MgAl(HPO4)(PO4)·2H2O in P21 by r2SCAN+rVV10 => E_form -2.16 eV/atom
MgMnB2O5 in P-1 by r2SCAN meta-GGA => magnetization M 0.00 Bohr magnetons per atom
ZrFe₅Si₃ in #176 by r2SCAN meta-GGA => K_0 153 GPa
dysprosium tantalate in #13, (010) face by r2SCAN meta-GGA (remark: 4f levels left out) => ionization energy 7.88 eV